DFT results

## radium nickel carbide (RaNiC₂) (I4̄m2), spin polarization neglected
r²SCAN+rVV10 results
energy of formation: -0.01 eV per atom

## Mn-Ir-Al compound MnIr₂Al₄ (Immm)
DFT-r2SCAN results
energy of formation: -0.71 eV per atom

## Mg-Ni-In compound MgNi₃In₂ (P3̄m1)
DFT-r2SCAN results
energy of formation: -0.17 eV per atom

## LiTiTa2N4 (Pnnm), no spin
DFT-r2SCAN results
energy of formation: -1.47 eV per atom

## tantalum nitride (TaN) (P6̄m2)
DFT-r2SCAN results
energy of formation: -1.33 eV per atom
measured: TaN (phase not stated): formation enthalpy -252 kJ/mol (298 K)

## Sn₂Se₃S (C2)
r²SCAN+rVV10 results
energy of formation: -0.38 eV per atom

## GaCsSi₃P₄ (P2₁/m)
vdW-DF-cx results
energy of formation: -0.34 eV per atom

## Sr-Ir-Sn compound SrIrSn₂ (Cmcm)
rev-vdW-DF2 results
energy of formation: -0.57 eV per atom

## Ge7Si (P-43m)
DFT-r2SCAN results
energy of formation: 0.00 eV per atom

## magnesium zinc selenide (Mg₃ZnSe₄) (P4̄3m)
HSEsol results
energy of formation: -1.26 eV per atom

## Ni₃GeV₄O₁₆ (P2/m)
r²SCAN+U results
energy of formation: -1.87 eV per atom

## cesium scandium selenide (CsSc₆Se₈) (P2/m)
DFT-r2SCAN results
energy of formation: -1.89 eV per atom

## Be₂₇PoS₂₆ (R3m)
DFT-r2SCAN results
energy of formation: -1.09 eV per atom

## ruthenium zinc silicide (Ru₄Zn₂Si₃) (I4/mmm)
DFT-r2SCAN results
energy of formation: -0.50 eV per atom

## Ti₆ON (P3̄1c)
DFT-r2SCAN results
energy of formation: -1.30 eV per atom

## KAl(CN2)2 (I-42d)
r²SCAN+rVV10 results
energy of formation: -0.63 eV per atom

## cesium zinc selenide (Cs₂ZnSe₂) (C2/m)
r²SCAN+rVV10 results
energy of formation: -1.11 eV per atom

## ScBC (P63/mmc)
DFT-r2SCAN results
energy of formation: -0.66 eV per atom

## Ge₂SiO₆ (P4₂/mnm)
HSEsol results
energy of formation: -2.17 eV per atom

## Ba2PCl (R-3m)
r²SCAN+rVV10 results
energy of formation: -2.00 eV per atom

## bismuth platinum telluride (BiPtTe) (P3̄m1)
DFT-r2SCAN results
energy of formation: -0.34 eV per atom

## K₉BaOC₄N₈F (P2)
DFT-r2SCAN results
energy of formation: -0.94 eV per atom

## yttrium copper technetium oxide (Y₇Cu₁₆TcO₃₂) (C2)
r²SCAN+U results
energy of formation: -1.83 eV per atom

## KBC7 (Pmmm)
DFT-r2SCAN results
energy of formation: -0.13 eV per atom

## In7HfV7O28(CO4) (Cm)
r²SCANh results
energy of formation: -2.27 eV per atom

## Ba₃BeO₅ (Pma2)
DFT-PBEsol results
energy of formation: -2.39 eV per atom

## MgSi₂O₅ (Pbam)
DFT-r2SCAN results
energy of formation: -3.00 eV per atom

## YSc4SbAs4 (I4/m)
DFT-PBEsol results
energy of formation: -1.32 eV per atom

## Ir-Cu compound IrCu₃ (P4/nmm)
DFT-r2SCAN results
energy of formation: 0.04 eV per atom

## cadmium zinc telluride (CdZn₃Te₄) (I4̄2m)
DFT-r2SCAN results
energy of formation: -0.56 eV per atom

## Ti-Mn-Os compound TiMnOs₂ (Fm3̄m)
DFT-r2SCAN results
energy of formation: -0.34 eV per atom

## CsMg₂B₅F₂₀ (R3m)
DFT-r2SCAN results
energy of formation: -3.25 eV per atom